First-principles data

Q: What does rev-vdW-DF2//r2SCAN+rVV10 give for the reaction Hf(NMe2)4 → Hf(NMe2)3* + NMe2* (Hf(NMe2)4 = tetrakis(dimethylamido)hafnium) at a full inhibitor layer of (dimethylamino)trimethylsilane (bound by SiMe3(NMe2) → SiC3H9* + C2H6N*; 1.2 per nm²) on (110) face of tungsten with a half monolayer of atomic oxygen adsorbed in threefold hollow positions (2×1 periodicity) (1.70 nm² cell) (remark: not checked against measurements)?
A: The reaction energy to the adsorbed products, relative to the separated reactants is -0.22 eV.

Task: estimate the transition-state theory on rev-vdW-DF2//r2SCAN+rVV10 result for the reaction C4H7O2* + H2O → nPrCOOH + OH* at a full inhibitor layer of butanoic acid (bound by nPrCOOH + OH* → C4H7O2* + H2O; 3.4 per nm²) on amorphous SiO2 surface with an OH density of 4.1 nm⁻² (1.45 nm² cell, gas at 10 Pa) (remark: r2SCAN+rVV10 missed its lab check on layers' densities and losses; a higher saddle may lie on the way; one patch of a glass that a learned potential made; the slab has a lower form).
Answer: Arrhenius Ea of the reaction from the adsorbed state at 250 °C 0.86 eV, log10[k(250 °C)/s⁻¹] for the adsorbed precursor state reacting 3.7, log10(k_rev/s⁻¹) at 250 °C 2.0 and log10 of the reactive sticking coefficient at 250 °C -9.0

Task: estimate the transition-state theory on r2SCAN+rVV10 result for the reaction [C5H4N]* + MoCl5 → Cl* + [C5H4N]MoCl4* at a full inhibitor layer of pyridine (bound by pyridine → C5H4N* + ½ H2; 4.5 per nm²) on TiN(100) (clean surface) (1.78 nm² cell, gas at 10 Pa) (remark: not checked against measurements; a structure isn't fully relaxed; each molecule is taken to wait as the bound ion; from a constrained structure, not a true saddle; its electronic state is in doubt; the adsorbed precursor is ionized, so this holds only at about one per cell; with estimated vibrations).
Answer: log10 of the pre-exponential factor for the reaction from the adsorbed state in s⁻¹ at 400 °C 10.8

Q: What does rev-vdW-DF2//r2SCAN+rVV10 give for the reaction O-H* + Mo(NtBu)2(NMe2)2 → O-Mo(NtBu)(NHtBu)(NMe2)2* (Mo(NtBu)2(NMe2)2 = bis(tert-butylimido)bis(dimethylamido)molybdenum) on amorphous HfO2 surface with an OH density of 6.7 nm⁻² (2.39 nm² cell) (remark: r2SCAN+rVV10 missed its lab check on barriers; one patch of a glass that a learned potential made)?
A: The energy barrier with respect to the adsorbed state is 0.26 eV and the transition-state energy relative to the separated reactants is -0.96 eV.

Q: What does transition-state theory on optB88-vdW//r2SCAN+rVV10 give for the reaction [C4H9S]* + Cu(hfac)2 → hfac* + [C4H9S]Cu(hfac) (Cu(hfac)2 = bis(hexafluoroacetylacetonato)copper) at a full inhibitor layer of butanethiol (bound by BuSH → C4H9S* + ½ H2; 6.1 per nm²), less one molecule per cell, on bare Cu(111) slab (1.48 nm² cell, gas at 10 Pa) (remark: not checked against measurements; a surface atom is drawn up, over an unknown barrier; from a constrained structure, not a true saddle; with estimated vibrations)?
A: The log10 of the reactive sticking coefficient at 250 °C is -10.0.

Q: What does transition-state theory on rev-vdW-DF2//r2SCAN+rVV10 give for tetraisopropoxohafnium adsorbed on a full inhibitor layer of (dimethylamino)trimethylsilane (bound by SiMe3(NMe2) → SiC5H14N* + ½ H2; 1.9 per nm²) on bare Ru(0001) slab (1.57 nm² cell) (remark: not checked against measurements; with estimated vibrations)?
A: The log10(k_des/s⁻¹) for molecular desorption at 150 °C is 12.3.

Task: estimate the transition-state theory on rev-vdW-DF2//r2SCAN+rVV10 result for the reaction O-H* + MoCl5 → O-MoCl4* + HCl at a full inhibitor layer of 1,2-ethanedithiol (bound by ethanedithiol + OH* → C2H5S2* + H2O; 2.7 per nm²) on amorphous Al2O3 with 7.2 OH per nm² (1.11 nm² cell, gas at 10 Pa) (remark: not checked against measurements; an unconfirmed saddle; one patch of a glass that a learned potential made; the slab has a lower form; with estimated vibrations).
Answer: log10[k(400 °C)/s⁻¹] for the adsorbed precursor state reacting -1.3